In the lab, Sn (I41/amd) at ambient pressure shows a bulk modulus of 52.9 GPa. Calculations on beta-tin in I4₁/amd, tetragonal (under 4.5 GPa pressure) with PBEsol yield a bulk modulus of 77 GPa.

With r2SCAN, we obtain for cubic Hf₄C₃N in Pm3̄m, cubic (remark: doubtful: it includes the strain energy of another functional's geometry) an enthalpy of formation of -1.4 eV atom⁻¹.

In the lab, unstrained ZnSe (cubic, F-43m) shows a band gap of 2.8 eV. Calculations on sphalerite zinc selenide ((001) in-plane biaxial strain of +2%) with AM05 yield a calculated E_gap of 1.2 eV.

Calculations on hcp lanthanum with r2SCAN yield a ρλ along the c-axis of 7.118 10⁻¹⁶ Ω m².